DFT results

## tetragonal lead titanate in P4mm, tetragonal
DFT (PBE) results
remark: doubtful: it relaxed to a cell whose proportions differ from the given one's by over 8%
frequency of the lowest Γ-point optical mode (negative values denote imaginary frequencies): 99.69 cm-1

## Pb2SnSe3 in P-3m1, at 2 GPa
MACE-MPA-0 (machine-learned potential) results
frequency of the lowest Γ-point optical mode (negative values denote imaginary frequencies): 46.61 cm-1

## rhombohedral Ti₂NiFeO₆ in R3, rhombohedral
SevenNet-0 (machine-learned potential) results
frequency of the lowest Γ-point optical mode (negative values denote imaginary frequencies): 143.8 cm-1

## rutile tin dioxide in P4₂/mnm, tetragonal, +3.6% biaxial strain parallel to (001)
DFT (PBEsol) results
frequency of the lowest Γ-point optical mode (negative values denote imaginary frequencies): 130.8 cm-1

## tetragonal ZnNa₂ in I4/mcm, tetragonal
r2SCAN meta-GGA results
remark: doubtful: it relaxed to a cell whose proportions differ from the given one's by over 8%
frequency of the lowest Γ-point optical mode (negative values denote imaginary frequencies): 57.09 cm-1

## CsKPdBr4 in Pmmm
DFT (PBE) results
frequency of the lowest Γ-point optical mode (negative values denote imaginary frequencies): 42.34 cm-1
ε_∞ (isotropic average): 2.888

## aluminum nitride, +2.4% biaxial strain parallel to (11-20)
MEAM (force field) results
frequency of the lowest Γ-point optical mode (negative values denote imaginary frequencies): 177.7 cm-1

## SnSi5Ge6 in C2, +1% biaxial strain in the (010) plane
DFT (PBEsol) results
frequency of the lowest Γ-point optical mode (negative values denote imaginary frequencies): 72.49 cm-1

## trigonal Zn₃Cd₃S₅Te in P3m1, trigonal
PET-OMat-S (machine-learned potential) results
frequency of the lowest Γ-point optical mode (negative values denote imaginary frequencies): 21.14 cm-1

## PbFe2HfO6 in R3
SevenNet-l3i5 (machine-learned potential) results
frequency of the lowest Γ-point optical mode (negative values denote imaginary frequencies): 76.77 cm-1

## monoclinic La₄C₂N₅ in C2/m, monoclinic
PET-OMat-S (machine-learned potential) results
frequency of the lowest Γ-point optical mode (negative values denote imaginary frequencies): 88.13 cm-1

## tetragonal ScNO₄ in I4₁/amd, tetragonal
DFT-LDA results
frequency of the lowest Γ-point optical mode (negative values denote imaginary frequencies): 33.68 cm-1

## trigonal ZnPbI₄ in P3m1, trigonal
PET-OMat-S+D3(BJ) (machine-learned potential) results
frequency of the lowest Γ-point optical mode (negative values denote imaginary frequencies): 15.56 cm-1

## orthorhombic magnesium tin nitride in Ima2, orthorhombic
PET-OMat-S (machine-learned potential) results
frequency of the lowest Γ-point optical mode (negative values denote imaginary frequencies): -202.5 cm-1

## orthorhombic Al₅Cu₄Ni₃ in Cmm2, orthorhombic
SevenNet-0 (machine-learned potential) results
remark: doubtful: it relaxed to a cell whose proportions differ from the given one's by over 8%
frequency of the lowest Γ-point optical mode (negative values denote imaginary frequencies): -105.2 cm-1

## cubic ZnCs₄Cl₆ in Im-3m, cubic
DFT (PBEsol) results
frequency of the lowest Γ-point optical mode (negative values denote imaginary frequencies): 36.47 cm-1
ε_∞ (isotropic average): 2.440